Simulation summary

With r2SCAN, we obtain for the (11-1) surface of NiSi3P2 (P1, No. 1) (top layer 2 P, then SiP and, on the other side, top layer 2 Si, then Si) an average surface energy of the two slab faces of 1.19 J/m2 and a mean surface stress (fxx + fyy)/2 (tension positive) of 1.3 N/m. Calculations on the (0001) surface of NbP (P-6m2) (ending in P over Nb and, on the other side, ending in Nb over P) with r2SCAN yield an average surface energy of the two slab faces of 3.33 J/m2 and a mean surface stress (fxx + fyy)/2 (tension positive) of 0.9 N/m.